| crystal | space group | system | functional | calculated band gap [eV] |
|---|---|---|---|---|
| Na$_2$CoRuO$_4$ | C2/m | (010) face, 7.6 Å film | DFT (r2SCAN) | 0.00 |